DFT results

With DFT-r2SCAN, we obtain for TiNiSi-type LaPtSn (#62) an rms atomic displacement of lanthanum per Cartesian direction at 298 K of 0.094 Å, an rms atomic displacement of platinum per Cartesian direction at 298 K of 0.096 Å and an rms atomic displacement of tin per Cartesian direction at 298 K of 0.087 Å. Calculations on Ca6ZrO8 (#225) with DFT-r2SCAN yield an rms atomic displacement of calcium per Cartesian direction at 298 K of 0.076 Å, an rms atomic displacement of zirconium per Cartesian direction at 298 K of 0.058 Å and an rms atomic displacement of oxygen per Cartesian direction at 298 K of 0.076 Å. Calculations on Cs2KIrO6 (Fm-3m) with DFT-r2SCAN yield an rms atomic displacement of cesium per Cartesian direction at 298 K of 0.131 Å, an rms atomic displacement of potassium per Cartesian direction at 298 K of 0.110 Å, an rms atomic displacement of iridium per Cartesian direction at 298 K of 0.087 Å and an rms atomic displacement of oxygen per Cartesian direction at 298 K of 0.134 Å. With DFT-r2SCAN, we obtain for CuNO3 (R-3c) an rms atomic displacement of copper per Cartesian direction at 298 K of 0.122 Å, an rms atomic displacement of nitrogen per Cartesian direction at 298 K of 0.108 Å and an rms atomic displacement of oxygen per Cartesian direction at 298 K of 0.123 Å.